Calculated properties

- Au2Mn (I4/mmm): LDA formation energy per atom 0.04 eV atom⁻¹
- Sr2AuGa (Amm2): HSE06 formation energy per atom -0.53 eV atom⁻¹
- GaIn2AlN4 (I4/mmm): MACE-MPA-0 (machine-learned potential) formation energy per atom -0.04 eV atom⁻¹
- Ge4S2SeTe (R3m), R3m order with 10% unlike pairs: PBEsol (remark: doubtful: it relaxed to a cell whose proportions differ from the given one's by over 8%) formation energy per atom -0.21 eV atom⁻¹
- CoPd3Sn4 (P-3m1): MACE-MPA-0 (machine-learned potential) formation energy per atom -0.38 eV atom⁻¹
- Cd2Hg2SSe3 (P3m1): PBEsol formation energy per atom -0.38 eV atom⁻¹
- Mo2CoGe (F-43m): SevenNet-0 (machine-learned potential) formation energy per atom -0.05 eV atom⁻¹
- CuAg6Sb2 (P-62m): SG4 formation energy per atom 0.14 eV atom⁻¹
- Cu3P2O8 (P-1): LDA (remark: not the ground state; doubtful: it includes the strain energy of another functional's geometry) formation energy per atom -1.73 eV atom⁻¹; vs experimental value: formation enthalpy = -2231.4 kJ/mol (298 K)
- Al2InGaSe2S2 (P1): LDA (remark: doubtful: it includes the strain energy of another functional's geometry) formation energy per atom -0.65 eV atom⁻¹
- Ag2CrO3 (Pnna): PBE+U formation energy per atom -1.05 eV atom⁻¹
- Ti6AlPb (P-6m2): MS-PBEl (remark: doubtful: it includes the strain energy of another functional's geometry) formation energy per atom -0.19 eV atom⁻¹
- CdGeTeO6 (P-31c): MACE-MPA-0 (machine-learned potential) formation energy per atom -1.46 eV atom⁻¹
- C2H4FNS (P-1): r2SCAN (remark: doubtful: it includes the strain energy of another functional's geometry) formation energy per atom -0.40 eV atom⁻¹
- Ni3Cu3Ga2 (Pmmm): HSE06 formation energy per atom -0.24 eV atom⁻¹
- AgCuBrI (P3m1): TM (remark: doubtful: it includes the strain energy of another functional's geometry) formation energy per atom -0.23 eV atom⁻¹
- Ga7P2AsSb4 (R3m): r2SCAN formation energy per atom -0.27 eV atom⁻¹
- ZrTaSn2S8 (P2/m): HSE06+D3(BJ) (remark: doubtful: it includes the strain energy of another functional's geometry) formation energy per atom -0.99 eV atom⁻¹
- Sc3PtGa5 (P-62m): MACE-MPA-0 (machine-learned potential) formation energy per atom -0.77 eV atom⁻¹
- AgGaSe2 (P3m1): r2SCAN formation energy per atom -0.38 eV atom⁻¹; vs experimental value: AgGaSe2 (I-42d): formation enthalpy = -239.4 kJ/mol (298 K, EMF)
- LuPt3Ge (P4mm): optB88-vdW formation energy per atom -0.87 eV atom⁻¹
- WMnFeZn (F-43m): r2SCAN (remark: doubtful) formation energy per atom 0.17 eV atom⁻¹
- La2SbTe (Imma): MACE-MPA-0 (machine-learned potential) formation energy per atom -1.49 eV atom⁻¹
- Sc6HfGeN (F-43m): HSE06 (remark: doubtful: it includes the strain energy of another functional's geometry) formation energy per atom -0.54 eV atom⁻¹
- Nb3Co2NiSi3 (P3m1): MS1 (remark: doubtful: it includes the strain energy of another functional's geometry) formation energy per atom -0.22 eV atom⁻¹
- AlB4N5 (I-4m2): PBEsol formation energy per atom -1.21 eV atom⁻¹
- TaCuGa2 (P4/mmm): RPA@r2SCAN formation energy per atom -0.22 eV atom⁻¹
- GeSnSSe3 (Cm): rev-vdW-DF2 formation energy per atom -0.25 eV atom⁻¹
- AgRuNi2C (P4/mmm): LAK (remark: doubtful: it includes the strain energy of another functional's geometry) formation energy per atom 0.31 eV atom⁻¹
- SrPtGa6 (P4/mmm): MS-PBEl formation energy per atom -0.53 eV atom⁻¹
- RbAgCu2H4 (F-43m): r2SCAN formation energy per atom 0.20 eV atom⁻¹
- SrZn2Ga2 (P4/nmm): r2SCAN formation energy per atom -0.40 eV atom⁻¹